Relaxed structures from a DFT study of W on Ge's site at the 30° Shockley partial in Ge (Fd-3m)

They can include metastable forms and reference structures, such as a clean host or a free molecule. Learned potentials proposed many of the starting structures, and made any amorphous part.

The defect in the perfect supercell (Ge575W, net moment 2 μB), relaxed in r2SCAN:
576
Lattice="20.8635 -19.6703 0 20.8635 19.6703 0 0 0 16.0607" pbc="T T T"
Ge 23.179 -16.395 0
Ge 23.177 -13.936 0.002
Ge 18.544 -13.113 -0.001
Ge 25.495 -13.118 0.006
Ge 18.544 -10.654 0
Ge 25.488 -10.659 0.007
Ge 13.907 -9.836 -0.001
Ge 20.863 -9.833 0.002
Ge 27.802 -9.834 0.024
Ge 13.908 -7.377 0.001
Ge 20.867 -7.374 0.002
Ge 9.269 -6.559 0
Ge 16.227 -6.557 0.001
Ge 23.186 -6.555 0.001
Ge 9.272 -4.101 0.001
Ge 16.23 -4.098 0.002
Ge 4.636 -3.281 0
Ge 11.591 -3.283 0.002
Ge 18.548 -3.277 0.002
Ge 4.635 -0.823 0
Ge 11.591 -0.825 0.004
Ge 18.548 -0.818 0.005
Ge 6.953 -0.006 0.002
Ge 13.91 -0.007 0.007
Ge 20.866 0.002 0.001
Ge 6.951 2.451 0.004
Ge 13.91 2.451 0.013
Ge 20.864 2.461 0.005
Ge 9.271 3.265 0.009
Ge 16.228 3.27 0.013
Ge 23.182 3.28 0
Ge 9.265 5.723 0.013
Ge 16.232 5.727 0.025
Ge 23.179 5.738 0.004
Ge 11.589 6.527 0.01
Ge 18.543 6.566 0.01
Ge 25.498 6.556 -0.001
Ge 11.577 8.988 0.033
Ge 18.535 9.026 0.004
Ge 25.495 9.015 0.002
Ge 20.856 9.843 0.005
Ge 20.849 12.301 0.003
Ge 27.813 12.291 0
Ge 23.172 13.114 0.003
Ge 23.181 15.573 -0.002
Ge 13.935 9.803 0.103
Ge 33.626 -4.135 1.933
Ge 31.33 -0.066 1.939
Ge 19.703 -16.392 2.004
Ge 19.703 -13.934 2.006
Ge 26.656 -13.938 2.013
Ge 15.066 -13.116 2.003
Ge 22.02 -13.113 2.009
Ge 15.067 -10.657 2.006
Ge 22.02 -10.654 2.01
Ge 28.977 -10.661 2.018
Ge 17.385 -9.835 2.008
Ge 24.337 -9.834 2.014
Ge 31.289 -9.819 2.029
Ge 10.428 -7.378 2.008
Ge 17.388 -7.376 2.009
Ge 24.357 -7.375 2.002
Ge 31.305 -7.365 2
Ge 12.748 -6.559 2.009
Ge 19.707 -6.555 2.009
Ge 26.683 -6.562 1.995
Ge 33.636 -6.594 1.964
Ge 5.794 -4.101 2.008
Ge 12.751 -4.1 2.009
Ge 19.709 -4.095 2.009
Ge 26.687 -4.104 1.987
Ge 8.113 -3.283 2.009
Ge 15.07 -3.281 2.011
Ge 22.028 -3.276 2.005
Ge 29.016 -3.298 1.966
Ge 35.933 -3.288 1.98
Ge 1.157 -0.821 2.004
Ge 8.113 -0.825 2.01
Ge 15.07 -0.822 2.015
Ge 22.026 -0.817 2.008
Ge 28.997 -0.839 1.982
Ge 35.933 -0.828 1.988
Ge 3.476 -0.003 2.007
Ge 10.431 -0.008 2.013
Ge 17.388 -0.001 2.015
Ge 24.345 0 2.002
Ge 38.248 -0.002 1.997
Ge 10.43 2.449 2.017
Ge 31.312 2.413 1.971
Ge 3.475 2.456 2.008
Ge 17.388 2.458 2.023
Ge 24.341 2.459 2.006
Ge 38.249 2.456 2
Ge 5.793 3.274 2.011
Ge 12.747 3.268 2.02
Ge 19.704 3.283 2.014
Ge 26.661 3.275 2
Ge 33.615 3.273 1.994
Ge 12.746 5.726 2.029
Ge 19.701 5.743 2.018
Ge 26.657 5.735 2.005
Ge 33.612 5.733 2
Ge 15.07 6.521 2.038
Ge 8.11 6.552 2.018
Ge 22.019 6.561 2.013
Ge 28.975 6.554 2
Ge 22.014 9.02 2.013
Ge 28.974 9.013 2.005
Ge 24.334 9.836 2.01
Ge 31.292 9.834 2.005
Ge 17.391 9.851 2.019
Ge 17.353 12.311 2.007
Ge 24.332 12.294 2.01
Ge 19.682 13.117 2.008
Ge 26.652 13.111 2.008
Ge 19.698 15.575 1.998
Ge 22.018 16.391 2.004
Ge 15.098 8.97 2.104
Ge 32.468 -3.298 3.95
Ge 20.863 -17.212 4.012
Ge 23.181 -16.392 4.015
Ge 16.227 -13.934 4.011
Ge 23.181 -13.934 4.016
Ge 18.544 -13.113 4.013
Ge 25.498 -13.114 4.019
Ge 11.589 -10.657 4.011
Ge 18.545 -10.654 4.015
Ge 25.501 -10.655 4.019
Ge 13.907 -9.836 4.013
Ge 20.863 -9.833 4.018
Ge 27.819 -9.834 4.023
Ge 13.909 -7.378 4.015
Ge 20.872 -7.374 4.014
Ge 27.828 -7.376 4.014
Ge 9.266 -6.56 4.016
Ge 16.229 -6.557 4.016
Ge 23.193 -6.556 4.011
Ge 30.147 -6.558 4.011
Ge 9.273 -4.101 4.016
Ge 16.231 -4.098 4.018
Ge 23.195 -4.097 4.007
Ge 30.147 -4.101 3.994
Ge 37.087 -4.092 4
Ge 4.634 -3.281 4.014
Ge 11.591 -3.282 4.017
Ge 18.549 -3.276 4.018
Ge 25.518 -3.283 3.997
Ge 4.635 -0.822 4.014
Ge 11.592 -0.824 4.02
Ge 18.548 -0.817 4.023
Ge 25.511 -0.824 4.003
Ge 32.463 -0.837 3.979
Ge 39.408 -0.818 4.007
Ge -0.001 0 4.011
Ge 6.953 -0.003 4.017
Ge 13.909 -0.003 4.022
Ge 20.866 0.004 4.018
Ge 27.833 -0.01 3.992
Ge 34.776 -0.004 3.995
Ge 27.824 2.449 4.001
Ge 6.953 2.455 4.019
Ge 13.909 2.455 4.028
Ge 20.863 2.464 4.022
Ge 34.773 2.455 4.002
Ge 9.271 3.274 4.022
Ge 16.228 3.272 4.035
Ge 23.182 3.281 4.016
Ge 30.147 3.256 3.982
Ge 37.09 3.278 4.007
Ge 9.27 5.732 4.026
Ge 23.177 5.74 4.021
Ge 30.14 5.721 3.997
Ge 11.586 6.556 4.031
Ge 18.542 6.564 4.029
Ge 25.497 6.556 4.015
Ge 32.453 6.555 4.007
Ge 11.584 9.013 4.033
Ge 18.539 9.023 4.033
Ge 25.493 9.015 4.018
Ge 20.858 9.842 4.024
Ge 27.812 9.833 4.014
Ge 13.903 12.302 4.028
Ge 20.845 12.3 4.021
Ge 27.808 12.291 4.018
Ge 16.218 13.12 4.029
Ge 23.168 13.115 4.018
Ge 23.177 15.573 4.013
Ge 18.543 16.393 4.007
Ge 16.23 5.729 4.052
Ge 13.896 9.846 4.058
Ge 19.705 -16.39 6.019
Ge 19.705 -13.932 6.021
Ge 26.658 -13.934 6.027
Ge 15.068 -13.112 6.017
Ge 22.023 -13.111 6.023
Ge 15.068 -10.654 6.02
Ge 22.025 -10.653 6.024
Ge 28.976 -10.654 6.032
Ge 17.386 -9.834 6.022
Ge 24.343 -9.833 6.026
Ge 31.291 -9.828 6.039
Ge 10.429 -7.379 6.022
Ge 17.392 -7.375 6.022
Ge 24.349 -7.374 6.023
Ge 31.297 -7.37 6.029
Ge 12.749 -6.559 6.023
Ge 19.712 -6.555 6.023
Ge 26.668 -6.556 6.022
Ge 5.795 -4.101 6.021
Ge 12.752 -4.101 6.024
Ge 19.713 -4.097 6.022
Ge 26.667 -4.097 6.011
Ge 33.616 -4.094 5.976
Ge 8.114 -3.281 6.022
Ge 15.07 -3.28 6.026
Ge 22.034 -3.278 6.018
Ge 28.984 -3.279 6.003
Ge 35.934 -3.273 6.008
Ge 1.159 -0.818 6.019
Ge 8.114 -0.823 6.024
Ge 15.07 -0.821 6.03
Ge 22.03 -0.819 6.021
Ge 28.984 -0.821 6.006
Ge 35.932 -0.815 6.008
Ge 3.477 -0.001 6.021
Ge 10.432 -0.003 6.027
Ge 17.388 0.001 6.034
Ge 24.35 -0.003 6.014
Ge 31.299 0.003 5.984
Ge 38.25 0.003 6.014
Ge 3.477 2.458 6.023
Ge 10.431 2.456 6.03
Ge 17.387 2.462 6.043
Ge 24.345 2.456 6.019
Ge 31.297 2.459 5.999
Ge 38.25 2.461 6.016
Ge 5.795 3.278 6.025
Ge 12.748 3.279 6.034
Ge 19.703 3.286 6.033
Ge 26.665 3.272 6.012
Ge 33.615 3.28 6.008
Ge 12.746 5.739 6.04
Ge 19.697 5.748 6.04
Ge 26.659 5.732 6.018
Ge 33.613 5.737 6.014
Ge 28.979 6.546 6.009
Ge 8.111 6.558 6.031
Ge 22.018 6.563 6.032
Ge 22.013 9.022 6.035
Ge 28.975 9.008 6.016
Ge 24.333 9.837 6.027
Ge 31.292 9.833 6.019
Ge 17.379 9.851 6.042
Ge 17.37 12.308 6.045
Ge 24.319 12.295 6.032
Ge 19.691 13.121 6.035
Ge 26.644 13.111 6.026
Ge 19.7 15.579 6.019
Ge 22.02 16.393 6.02
Ge 33.613 -6.551 6.067
Ge 15.059 6.57 6.051
Ge 15.062 9.032 6.062
Ge 20.865 -17.208 8.027
Ge 23.183 -16.389 8.03
Ge 16.228 -13.929 8.025
Ge 23.183 -13.931 8.031
Ge 18.546 -13.109 8.028
Ge 25.5 -13.11 8.034
Ge 11.59 -10.655 8.026
Ge 18.547 -10.652 8.03
Ge 25.504 -10.652 8.035
Ge 13.908 -9.835 8.028
Ge 20.865 -9.832 8.031
Ge 27.821 -9.828 8.038
Ge 13.91 -7.377 8.03
Ge 20.872 -7.374 8.032
Ge 27.829 -7.369 8.034
Ge 9.269 -6.559 8.029
Ge 16.23 -6.557 8.03
Ge 23.192 -6.554 8.032
Ge 30.147 -6.549 8.036
Ge 9.273 -4.101 8.03
Ge 16.232 -4.099 8.031
Ge 23.191 -4.096 8.028
Ge 30.143 -4.09 8.011
Ge 37.085 -4.078 8.027
Ge 4.639 -3.28 8.027
Ge 11.592 -3.281 8.031
Ge 18.551 -3.279 8.032
Ge 25.51 -3.28 8.023
Ge 32.452 -3.249 7.964
Ge 4.637 -0.821 8.029
Ge 11.592 -0.823 8.033
Ge 18.551 -0.82 8.036
Ge 25.507 -0.821 8.024
Ge 32.454 -0.8 7.994
Ge 39.411 -0.812 8.023
Ge 0.002 0.004 8.026
Ge 6.955 -0.001 8.031
Ge 13.91 0 8.037
Ge 20.869 0.001 8.031
Ge 27.826 -0.004 8.018
Ge 34.775 0.01 8.013
Ge 6.955 2.458 8.033
Ge 13.908 2.46 8.041
Ge 20.866 2.461 8.036
Ge 27.822 2.455 8.022
Ge 34.774 2.466 8.017
Ge 9.272 3.278 8.036
Ge 23.185 3.278 8.03
Ge 30.138 3.278 8.011
Ge 37.092 3.285 8.022
Ge 9.271 5.737 8.039
Ge 23.181 5.737 8.034
Ge 30.136 5.735 8.02
Ge 11.585 6.565 8.045
Ge 25.5 6.554 8.028
Ge 32.454 6.557 8.022
Ge 25.495 9.013 8.032
Ge 20.853 9.847 8.045
Ge 27.816 9.829 8.027
Ge 27.813 12.289 8.028
Ge 23.155 13.116 8.044
Ge 23.184 15.574 8.026
Ge 18.544 16.4 8.025
Ge 16.222 3.291 8.05
Ge 16.218 5.757 8.06
Ge 18.537 6.575 8.052
Ge 11.58 9.025 8.055
Ge 18.531 9.037 8.054
Ge 13.882 9.883 8.056
Ge 13.889 12.344 8.141
Ge 20.822 12.305 8.061
Ge 16.211 13.134 8.056
Ge 19.707 -16.385 10.034
Ge 19.706 -13.928 10.036
Ge 26.66 -13.931 10.041
Ge 15.069 -13.111 10.033
Ge 22.023 -13.109 10.038
Ge 15.068 -10.653 10.036
Ge 22.024 -10.651 10.039
Ge 28.986 -10.647 10.045
Ge 10.43 -9.837 10.035
Ge 17.387 -9.833 10.037
Ge 24.342 -9.83 10.04
Ge 10.43 -7.379 10.037
Ge 17.39 -7.375 10.038
Ge 24.354 -7.372 10.042
Ge 12.749 -6.559 10.037
Ge 19.709 -6.556 10.039
Ge 26.677 -6.555 10.046
Ge 5.796 -4.101 10.036
Ge 12.752 -4.1 10.039
Ge 19.71 -4.097 10.039
Ge 26.673 -4.096 10.031
Ge 33.593 -4.042 9.969
Ge 8.114 -3.282 10.037
Ge 15.071 -3.281 10.039
Ge 22.029 -3.277 10.036
Ge 28.994 -3.282 10.03
Ge 35.93 -3.258 10.033
Ge 1.162 -0.816 10.033
Ge 8.114 -0.823 10.038
Ge 15.071 -0.822 10.041
Ge 22.028 -0.818 10.038
Ge 28.986 -0.822 10.026
Ge 35.936 -0.805 10.021
Ge 3.479 0.001 10.036
Ge 10.432 -0.004 10.041
Ge 17.388 0.001 10.043
Ge 24.347 -0.001 10.034
Ge 31.3 0.007 10.01
Ge 38.254 0.013 10.029
Ge 3.479 2.461 10.037
Ge 10.43 2.454 10.042
Ge 17.387 2.461 10.049
Ge 24.344 2.458 10.037
Ge 31.297 2.463 10.02
Ge 38.253 2.468 10.03
Ge 5.796 3.28 10.04
Ge 12.747 3.278 10.049
Ge 19.705 3.283 10.044
Ge 26.663 3.276 10.032
Ge 33.615 3.284 10.025
Ge 26.659 5.734 10.036
Ge 33.614 5.74 10.03
Ge 8.113 6.563 10.044
Ge 22.021 6.56 10.043
Ge 28.978 6.552 10.032
Ge 15.078 9.047 10.031
Ge 22.014 9.019 10.048
Ge 28.976 9.011 10.036
Ge 24.335 9.835 10.041
Ge 24.333 12.294 10.041
Ge 26.654 13.11 10.037
Ge 19.714 15.584 10.028
Ge 22.031 16.395 10.03
Ge 31.297 -9.796 10.06
Ge 31.317 -7.334 10.053
Ge 12.738 5.74 10.054
Ge 19.701 5.743 10.05
Ge 15.048 6.571 10.081
Ge 17.386 9.884 10.073
Ge 17.286 12.344 10.118
Ge 19.643 13.127 10.077
Ge 33.619 -6.479 10.209
Ge 20.875 -19.654 12.04
Ge 20.87 -17.199 12.042
Ge 23.186 -16.385 12.044
Ge 16.229 -13.928 12.041
Ge 23.183 -13.928 12.046
Ge 18.547 -13.109 12.044
Ge 25.5 -13.11 12.048
Ge 11.59 -10.656 12.043
Ge 18.546 -10.652 12.045
Ge 25.498 -10.651 12.049
Ge 13.908 -9.835 12.044
Ge 20.864 -9.832 12.047
Ge 27.815 -9.822 12.041
Ge 13.909 -7.377 12.045
Ge 20.868 -7.374 12.047
Ge 9.269 -6.559 12.045
Ge 16.228 -6.557 12.046
Ge 23.187 -6.554 12.046
Ge 9.273 -4.101 12.045
Ge 16.23 -4.099 12.047
Ge 23.19 -4.096 12.044
Ge 30.173 -4.097 12.03
Ge 37.146 -4.039 12.032
Ge 4.636 -3.282 12.044
Ge 11.591 -3.282 12.046
Ge 18.549 -3.278 12.047
Ge 25.51 -3.28 12.039
Ge 32.484 -3.244 11.999
Ge 4.635 -0.823 12.044
Ge 11.591 -0.824 12.048
Ge 18.549 -0.819 12.049
Ge 25.507 -0.821 12.04
Ge 32.46 -0.798 12.019
Ge 39.425 -0.793 12.035
Ge 6.953 -0.006 12.046
Ge 13.911 -0.006 12.049
Ge 20.867 0.002 12.046
Ge 27.826 -0.004 12.036
Ge 34.779 0.015 12.029
Ge 6.949 2.452 12.047
Ge 20.865 2.461 12.05
Ge 27.822 2.454 12.039
Ge 34.776 2.468 12.033
Ge 9.269 3.266 12.05
Ge 23.184 3.279 12.045
Ge 30.141 3.271 12.035
Ge 37.094 3.286 12.039
Ge 23.18 5.738 12.049
Ge 30.138 5.731 12.04
Ge 25.499 6.556 12.044
Ge 32.454 6.556 12.04
Ge 25.496 9.014 12.047
Ge 27.815 9.832 12.044
Ge 27.814 12.291 12.045
Ge 23.172 13.115 12.047
Ge 23.181 15.573 12.043
Ge 18.584 16.428 12.029
Ge 27.845 -7.363 12.061
Ge 30.176 -6.564 12.078
Ge 13.91 2.452 12.052
Ge 16.225 3.279 12.057
Ge 9.26 5.723 12.051
Ge 16.227 5.741 12.07
Ge 11.58 6.53 12.074
Ge 18.542 6.567 12.059
Ge 11.561 8.992 12.068
Ge 18.532 9.027 12.071
Ge 20.854 9.843 12.056
Ge 13.914 9.866 12.051
Ge 20.849 12.302 12.055
Ge 16.071 13.194 12.134
Ge 34.449 -6.707 12.605
Ge 33.762 -4.354 13.782
Ge 19.709 -16.385 14.05
Ge 15.068 -13.113 14.05
Ge 31.462 -7.369 14.032
Ge 26.675 -4.097 14.044
Ge 28.999 -3.289 14.033
Ge 35.944 -3.244 14.007
Ge 1.158 -0.82 14.049
Ge 28.989 -0.83 14.039
Ge 35.942 -0.798 14.035
Ge 24.346 -0.001 14.049
Ge 31.308 -0.012 14.034
Ge 38.259 0.012 14.042
Ge 31.301 2.449 14.045
Ge 38.255 2.467 14.046
Ge 26.662 3.275 14.047
Ge 33.615 3.279 14.043
Ge 33.613 5.737 14.047
Ge 28.977 6.552 14.048
W 12.797 10.971 13.975
Ge 19.707 15.581 14.046
Ge 26.64 -13.951 14.058
Ge 19.706 -13.928 14.052
Ge 22.023 -13.11 14.054
Ge 15.068 -10.654 14.052
Ge 22.023 -10.652 14.055
Ge 28.893 -10.707 14.068
Ge 31.202 -9.868 14.082
Ge 10.429 -9.837 14.051
Ge 17.386 -9.834 14.053
Ge 24.34 -9.831 14.057
Ge 10.429 -7.378 14.053
Ge 17.388 -7.375 14.054
Ge 24.346 -7.373 14.055
Ge 12.749 -6.559 14.053
Ge 19.707 -6.555 14.054
Ge 26.665 -6.555 14.055
Ge 5.794 -4.101 14.052
Ge 12.751 -4.1 14.054
Ge 19.709 -4.096 14.054
Ge 8.113 -3.283 14.053
Ge 15.07 -3.281 14.055
Ge 22.028 -3.277 14.052
Ge 8.112 -0.825 14.054
Ge 15.07 -0.822 14.058
Ge 22.027 -0.818 14.054
Ge 3.475 -0.006 14.052
Ge 10.43 -0.009 14.057
Ge 17.388 -0.001 14.057
Ge 10.427 2.449 14.059
Ge 3.471 2.451 14.053
Ge 17.388 2.458 14.063
Ge 24.343 2.458 14.052
Ge 5.788 3.264 14.056
Ge 12.748 3.256 14.062
Ge 19.705 3.282 14.059
Ge 12.745 5.71 14.07
Ge 19.702 5.741 14.063
Ge 26.658 5.734 14.051
Ge 8.098 6.515 14.062
Ge 15.055 6.531 14.083
Ge 22.02 6.56 14.057
Ge 15.068 8.992 14.101
Ge 22.017 9.019 14.06
Ge 28.975 9.011 14.051
Ge 24.336 9.836 14.055
Ge 17.369 9.874 14.068
Ge 17.357 12.336 14.051
Ge 24.332 12.294 14.055
Ge 19.687 13.122 14.057
Ge 26.652 13.111 14.053
Ge 22.024 16.393 14.051
Ge 32.558 -3.453 15.874
Ge 13.841 12.301 15.921
Ge 27.851 -7.379 16.044
Ge 30.189 -6.593 16.01
Ge 30.188 -4.135 16.013
Ge 37.078 -4.096 16.023
Ge 32.498 -0.939 15.978
Ge 27.828 -0.007 16.046
Ge 34.775 -0.01 16.039
Ge 34.77 2.451 16.049
Ge 30.14 3.271 16.048
Ge 18.535 16.389 16.049
Ge 20.862 -17.213 16.058
Ge 16.226 -13.936 16.056
Ge 11.589 -10.656 16.058
Ge 23.19 -4.096 16.058
Ge 25.511 -3.28 16.051
Ge 25.507 -0.821 16.055
Ge 39.407 -0.821 16.051
Ge -0.002 -0.001 16.056
Ge 27.822 2.452 16.053
Ge 37.089 3.275 16.053
Ge 30.137 5.731 16.056
Ge 32.453 6.556 16.055
Ge 27.814 9.833 16.059
Ge 16.175 13.107 16.052
